Calculated properties

At the HISS level, C at the O position (CO) in rutile tin dioxide (space group P4₂/mnm) (spin-polarized, total moment 0 μB at charge state +4 and 1 μB at charge state +3, not the lowest-energy structure but a metastable one at charge state +3) (remark: it has rearranged away from the named sites; one charge is never the lowest (negative U); the same atoms are lower as another defect; an unsure charge correction; such values missed their lab check) shows a Franck–Condon shift dFC in charge state +4, from the geometry of charge state +3 of 1.23 eV, a Huang–Rhys factor in charge state +4, starting from the geometry of charge state +3 of 39, an effective phonon energy ħΩ in charge state +4, along the +4/+3 configuration coordinate of 27 meV, an effective phonon energy ħΩ in charge state +3, along the +4/+3 configuration coordinate of 26 meV and a luminescence band width at 0 K for capture of a hole by the defect with charge +3 of 0.52 eV.
According to DD-r2SCAN, Ti at the Hf position (TiHf) in hafnon (hafnium silicate) (net magnetization 1 μB (q = +1), 0 μB (q = 0)) (remark: from an extrapolated curve; such values missed their lab check) has a Franck–Condon shift dFC in charge state +1, from the geometry of charge state 0 of 1.52 eV and a Huang–Rhys factor in charge state +1, starting from the geometry of charge state 0 of 40.
According to DFT (r2SCAN), P at the S position (PS) in zinc-blende ZnS (net magnetization 0 μB (q = +1), 1 μB (q = 0)) (remark: the spin is unsure; one charge would lose its carrier to a band; from an extrapolated curve; such values missed their lab check) has a Franck–Condon shift dFC in charge state +1, from the geometry of charge state 0 of 0.27 eV.
At the DFT (r2SCAN) level, Si on C's site next to a vacancy of C in C (space group Fd-3m) (net spin 1 μB at charge -1 and 0 μB at charge -2) (remark: such values missed their lab check) shows a Franck–Condon shift dFC in charge state -1, from the geometry of charge state -2 of 0.04 eV, a Huang–Rhys factor in charge state -1, starting from the geometry of charge state -2 of 0.43, an effective phonon energy ħΩ in charge state -1, along the -1/-2 configuration coordinate of 93 meV, a Franck–Condon shift dFC in charge state -2, from the geometry of charge state -1 of 0.05 eV, a Huang–Rhys factor in charge state -2, starting from the geometry of charge state -1 of 0.50 and an effective phonon energy ħΩ in charge state -2, along the -1/-2 configuration coordinate of 104 meV.
At the hybrid DFT (HSE06) level, As at the Al position (AsAl) in wurtzite aluminum nitride (space group P6₃mc) (net magnetization 0 μB (q = 0), 1 μB (q = -1)) (remark: one charge is never the lowest (negative U); such values missed their lab check) shows a Franck–Condon shift dFC in charge state 0, from the geometry of charge state -1 of 1.59 eV, a Huang–Rhys factor in charge state 0, starting from the geometry of charge state -1 of 35, an effective phonon energy ħΩ in charge state 0, along the 0/-1 configuration coordinate of 42 meV, a Franck–Condon shift dFC in charge state -1, from the geometry of charge state 0 of 1.42 eV, a Huang–Rhys factor in charge state -1, starting from the geometry of charge state 0 of 42 and an effective phonon energy ħΩ in charge state -1, along the 0/-1 configuration coordinate of 30 meV.
According to DD-r2SCAN, the B-Mg pair (BC–MgSi) in 4H-silicon carbide (on the quasi-cubic site of C and the quasi-cubic site of Si, net spin 1 μB at charge -2 and 0 μB at charge -3) (remark: the pair isn't bound at some charges; such values missed their lab check) has a Franck–Condon shift dFC in charge state -2, from the geometry of charge state -3 of 0.38 eV, a Huang–Rhys factor in charge state -2, starting from the geometry of charge state -3 of 5.0, an effective phonon energy ħΩ in charge state -2, along the -2/-3 configuration coordinate of 68 meV, a Franck–Condon shift dFC in charge state -3, from the geometry of charge state -2 of 0.37 eV, a Huang–Rhys factor in charge state -3, starting from the geometry of charge state -2 of 4.8 and an effective phonon energy ħΩ in charge state -3, along the -2/-3 configuration coordinate of 69 meV.
According to hybrid DFT (HSE06), C on Si's site next to Ge on Si's site in alpha-quartz SiO2 (space group P3221) (net spin 1 μB at charge +1 and 0 μB at charge 0) (remark: such values missed their lab check) has a Franck–Condon shift dFC in charge state 0, from the geometry of charge state +1 of 2.95 eV.
At the DD-r2SCAN level, Al at the Ge position (AlGe) in alpha-quartz germanium dioxide (space group P3₁21) (spin-polarized, total moment 2 μB at charge state +1 and 1 μB at charge state 0, not the lowest-energy structure but a metastable one at charge state +1) (remark: such values missed their lab check) shows a Franck–Condon shift dFC in charge state +1, from the geometry of charge state 0 of 1.38 eV and a Franck–Condon shift dFC in charge state 0, from the geometry of charge state +1 of 1.57 eV.
According to HISS, Sb on B's site in cubic BAs (space group F-43m) (net spin 0 μB at charge +2 and 1 μB at charge +1) (remark: such values missed their lab check) has a Franck–Condon shift dFC in charge state +2, from the geometry of charge state +1 of 0.09 eV, a Huang–Rhys factor in charge state +2, starting from the geometry of charge state +1 of 2.6, an effective phonon energy ħΩ in charge state +2, along the +2/+1 configuration coordinate of 35 meV, a Franck–Condon shift dFC in charge state +1, from the geometry of charge state +2 of 0.09 eV, a Huang–Rhys factor in charge state +1, starting from the geometry of charge state +2 of 2.6 and an effective phonon energy ħΩ in charge state +1, along the +2/+1 configuration coordinate of 33 meV.
At the HISS level, the Mg-vacancy pair (MgIn–VIn) in bixbyite indium oxide (space group Ia3̄) (at In sites with 6 O neighbors (average 2.18 Å) and 6 O neighbors (average 2.19 Å), spin moment 0 μB in the -2 charge state and 1 μB in the -3 charge state, with the -2 charge state in a metastable structure) (remark: one charge is never the lowest (negative U); a lower electronic state was found; the pair isn't bound at some charges; from an extrapolated curve; such values missed their lab check) shows a Franck–Condon shift dFC in charge state -3, from the geometry of charge state -2 of 4.78 eV.
According to DD-r2SCAN, Tc at the Mg position (TcMg) in B1 magnesium oxide (net magnetization 1 μB (q = 0), 0 μB (q = -1)) (remark: such values missed their lab check) has a Franck–Condon shift dFC in charge state 0, from the geometry of charge state -1 of 1.23 eV, a Huang–Rhys factor in charge state 0, starting from the geometry of charge state -1 of 16, an effective phonon energy ħΩ in charge state 0, along the 0/-1 configuration coordinate of 74 meV, a Franck–Condon shift dFC in charge state -1, from the geometry of charge state 0 of 1.27 eV, a Huang–Rhys factor in charge state -1, starting from the geometry of charge state 0 of 16 and an effective phonon energy ħΩ in charge state -1, along the 0/-1 configuration coordinate of 73 meV.
At the DD-r2SCAN level, the Mg-Si pair (MgSi–SiN) in β-silicon nitride (space group P6₃/m) (3-coordinate N site, mean N–Si bond length 1.73 Å, spin-only moments 1 μB (charge +2) and 0 μB (charge +1), charge +2 in a higher-lying local minimum) (remark: such values missed their lab check) shows a Franck–Condon shift dFC in charge state +2, from the geometry of charge state +1 of 1.17 eV, a Huang–Rhys factor in charge state +2, starting from the geometry of charge state +1 of 19, an effective phonon energy ħΩ in charge state +2, along the +2/+1 configuration coordinate of 56 meV, a Franck–Condon shift dFC in charge state +1, from the geometry of charge state +2 of 1.28 eV, a Huang–Rhys factor in charge state +1, starting from the geometry of charge state +2 of 22 and an effective phonon energy ħΩ in charge state +1, along the +2/+1 configuration coordinate of 52 meV.
At the HISS level, Be at the Zr position (BeZr) in monoclinic zirconia (spin-polarized, total moment 0 μB at charge state 0 and 1 μB at charge state -1, not the lowest-energy structure but a metastable one at charge state -1) (remark: it has rearranged away from the named sites; the same atoms are lower as another defect; a lower electronic state was found; one charge is never the lowest (negative U); from an extrapolated curve; such values missed their lab check) shows a Franck–Condon shift dFC in charge state -1, from the geometry of charge state 0 of 4.48 eV.
At the HISS level, the Cd-Cd pair (CdGa–CdGa) in wurtzite gallium nitride (space group P6₃mc) (net magnetization 1 μB (q = -1), 0 μB (q = -2)) (remark: the pair isn't bound at some charges; such values missed their lab check) shows a Franck–Condon shift dFC in charge state -1, from the geometry of charge state -2 of 0.49 eV, a Huang–Rhys factor in charge state -1, starting from the geometry of charge state -2 of 12, an effective phonon energy ħΩ in charge state -1, along the -1/-2 configuration coordinate of 33 meV, a Franck–Condon shift dFC in charge state -2, from the geometry of charge state -1 of 0.56 eV, a Huang–Rhys factor in charge state -2, starting from the geometry of charge state -1 of 13 and an effective phonon energy ħΩ in charge state -2, along the -1/-2 configuration coordinate of 37 meV.
At the HISS level, a substitutional Ir atom (IrSi) in diamond cubic silicon (space group Fd3̄m) (net magnetization 1 μB (q = 0), 0 μB (q = -1)) (remark: such values missed their lab check) shows a Franck–Condon shift dFC in charge state 0, from the geometry of charge state -1 of 0.16 eV, a Huang–Rhys factor in charge state 0, starting from the geometry of charge state -1 of 9.3, an effective phonon energy ħΩ in charge state 0, along the 0/-1 configuration coordinate of 18 meV, a Franck–Condon shift dFC in charge state -1, from the geometry of charge state 0 of 0.18 eV, a Huang–Rhys factor in charge state -1, starting from the geometry of charge state 0 of 9.7 and an effective phonon energy ħΩ in charge state -1, along the 0/-1 configuration coordinate of 19 meV.
At the hybrid DFT (HSE06) level, S at the O position (SO) in ordered Hf₀.₅Zr₀.₅O₂ (space group Pc) (on the O sublattice with 2 Hf and 2 Zr neighbours, average bond length 2.19 Å, total magnetization 0 μB for q = +6 and 1 μB for q = +5) (remark: it has rearranged away from the named sites; one charge is never the lowest (negative U); an unsure charge correction; a lower structure may be missing; such values missed their lab check) shows a Franck–Condon shift dFC in charge state +6, from the geometry of charge state +5 of 2.55 eV, a Huang–Rhys factor in charge state +6, starting from the geometry of charge state +5 of 43, an effective phonon energy ħΩ in charge state +6, along the +6/+5 configuration coordinate of 58 meV, a Franck–Condon shift dFC in charge state +5, from the geometry of charge state +6 of 1.50 eV, a Huang–Rhys factor in charge state +5, starting from the geometry of charge state +6 of 46 and an effective phonon energy ħΩ in charge state +5, along the +6/+5 configuration coordinate of 29 meV.